Calculated properties

Crystal & Functional & Remark & Thermochemical threshold energy at 0 K [eV] \\
\hline
gas-phase dissociative ionization e⁻ + YCl2(OMe) → YCl2 + OCH3⁺ (rearranged) + 2 e⁻ & B2GP-PLYP-D3(BJ)//ωB97X-D3(BJ) & not checked against measurements & 12.22 \\
the gas-phase dissociative ionization e⁻ + CHClBr2 → CHBr2⁺ + Cl + 2 e⁻ & B2GP-PLYP-D3(BJ)//ωB97X-D3(BJ) & this method's mean absolute error is over its lab check's limit & 11.13 \\